According to r²SCAN+rVV10, a surface Ir atom (bonded to 9 Ir, and to C of the adsorbate; 1.3 Å below the adsorbate-free surface's top heavy atom; one of 3 alike) beside reacted hexafluorobutadiene (split into F (on Ir) and C4F5 (on Ir and O)) on O-covered Ir(111) (0.25 ML, fcc sites, 2×2) (coverage 0.98 × 10¹⁴ cm⁻²) (remark: other products may be lower) has a shortest Ir-Ir bond distance of 2.64 Å, a maximum bond distance r_max(Ir–Ir) of 2.82 Å and a d(Ir–C_ads) of 2.07 Å.